First-principles data

formula & space group & system & functional & remark & result \\
\hline
hexagonal CrNbS$_{4}$ & P$\bar{6}$m2 & -1.2% equibiaxial strain in (0001) & rVV10 & doubtful & lattice constant a 3.202 Å; lattice constant c 12.19 Å; density 4.189 g/cm³; mean distance to the nearest neighbour 2.407 Å; shortest distance from S to its first shell of neighbours 2.347 Å; longest distance from S to its first shell of neighbours 2.468 Å \\
NbPtS4 & P2/m & at 1 GPa & PBE+D3(BJ) & - & lattice constant a 5.341 Å; lattice constant b 3.482 Å; lattice constant c 5.918 Å; density 6.281 g/cm³; mean distance to the nearest neighbour 2.419 Å \\
orthorhombic CoCuGaSb & Pmc2$_{1}$ & -2% equibiaxial strain in (001) & PBEsol & - & lattice constant a 3.565 Å; lattice constant b 5.746 Å; lattice constant c 5.840 Å; density 8.716 g/cm³; mean distance to the nearest neighbour 2.437 Å; shortest distance from Ga to its first shell of neighbours 2.361 Å \\
GaAl3O6 & Cm & +1.6% uniaxial strain along [001] & PBEsol & - & lattice constant a 11.85 Å; lattice constant b 2.961 Å; lattice constant c 5.772 Å; density 4.174 g/cm³; mean distance to the nearest neighbour 1.805 Å; shortest distance from Al to its first shell of neighbours 1.767 Å \\
monoclinic Ta$_{3}$PtSi$_{4}$ & Pm & -1% equibiaxial strain in (001) & PBEsol & - & lattice constant a 4.988 Å; lattice constant b 3.839 Å; lattice constant c 6.356 Å; density 11.73 g/cm³; mean distance to the nearest neighbour 2.458 Å; shortest distance from Pt to its first shell of neighbours 2.370 Å \\
trigonal MnTaPSb & P3m1 & under an applied pressure of 2 GPa & PBEsol & - & lattice constant a 3.314 Å; lattice constant c 6.752 Å; density 10.04 g/cm³; mean distance to the nearest neighbour 2.423 Å; mean distance from the Ta site to its 3 nearest neighbours 2.492 Å \\
orthorhombic PbSnSTe & Pmm2 & +1.5% equibiaxial strain in (001) & r2SCAN & - & lattice constant a 4.376 Å; lattice constant b 6.301 Å; lattice constant c 4.629 Å; density 6.316 g/cm³; mean distance to the nearest neighbour 2.948 Å; shortest distance from Pb to its first shell of neighbours 3.164 Å \\
orthorhombic TaWMo$_{4}$P$_{6}$ & Pmm2 & +0.8% equibiaxial strain in (010) & PBEsol & - & lattice constant a 3.242 Å; lattice constant b 9.563 Å; lattice constant c 5.624 Å; density 8.898 g/cm³; mean distance to the nearest neighbour 2.449 Å; shortest distance from P to its first shell of neighbours 2.441 Å \\
trigonal La$_{2}$YLuO$_{6}$ & P3m1 & +1.5% [11$\bar{2}$0] uniaxial strain & PBE & - & lattice constant a 3.774 Å; lattice constant c 11.93 Å; density 7.102 g/cm³; mean distance to the nearest neighbour 2.321 Å; shortest distance from La to its first shell of neighbours 2.304 Å; longest distance from La to its first shell of neighbours 2.763 Å \\
HfSeTe & - & 2D slab & PBEsol & - & lattice constant a 3.795 Å; mean distance to the nearest neighbour 2.719 Å; height between the outermost atoms 3.337 Å; shortest distance from Te to its first shell of neighbours 2.874 Å; longest distance from Te to its first shell of neighbours 2.874 Å \\
tetragonal Dy$_{3}$V$_{2}$B$_{2}$C$_{3}$ & I4/mmm & - & PBE & - & lattice constant a 3.565 Å; lattice constant c 22.01 Å \\
MgZnGa4O8 & F-43m & - & PBEsol & - & lattice constant a 8.354 Å; density 5.657 g/cm³; mean distance to the nearest neighbour 1.978 Å \\